First-principles data

hydroxylated anatase TiO2(001), with 4.7 terminal OH per nm², surface O atom (bonded to Ti; accepting an H bond from N, accepting 2 H bonds from O; 0.2 Å below the adsorbate-free surface's top heavy atom) beside reacted trimethyl(pyrrolidino)silane (turned into C7H18NSi (with H from the slab, with no bond to the surface)), coverage 0.78 per nm²
functional: PBEsol ΔSCF on r2SCAN+rVV10 geometries
remark: its lab check passed, but had no case like this; the real surface's full reconstruction is left out; other products may be lower
O 1s core-level binding energy (CLBE, from the surface's pre-adsorption vacuum level, aligned to one measured peak): 535.44 eV
O 1s CLS relative to the substrate component: -0.25 eV

perovskite BaZrO3 with 1 Bi for Ba and 1 Li for Ba in 8 formula units, lowest arrangement found, stress-free, space group P4mm, pseudocubic axes a ≤ b ≤ c, single domain at 0 K and fixed strain
functional: r2SCAN+rVV10 with PBEsol's Born charges and ε∞
remark: this method missed its lab check; the cell is polar, so this may be a frozen ferroelectric's response
orientationally averaged static dielectric constant: 33.2
static relative permittivity along the a axis: 34.2
b-axis static k value: 34.2
static relative permittivity along the c axis: 31.2

reaction Ru(PhEt)(chd)* → Ru(PhEt)* + chd* on Ru(0001) precovered with 0.6 PhEt per nm², 1.59 nm² cell, PhEt: ethylbenzene, chd: 1,3-cyclohexadiene
functional: rev-vdW-DF2
remark: this method missed its lab check on clean surfaces' barriers; the barrier may be too high, as the path starts above the reactants' lowest state; the clean surface's value is doubtful; further bonds break past the saddle; it binds differently on the clean surface
ETS(covered) − ETS(clean), both relative to the gas phase: 2.57 eV

amorphous In-Ga-Zn oxide (In:Ga:Zn = 1:3:6), Zn atom (bonded to 5 O; to 4 O without the defect; 3.13 Å from the defect) at an O vacancy (charge +2; the missing O was bonded to 1 In and 3 Zn; nearest metals Zn at 2.2 Å, Zn at 2.2 Å, Zn at 2.3 Å, In at 2.4 Å and Zn at 3.0 Å)
functional: LAK on r2SCAN geometries
remark: such values missed their lab check; a learned potential made the glass; includes a lasting rearrangement of the glass
zinc-67 quadrupolar coupling C_Q: 24.2 MHz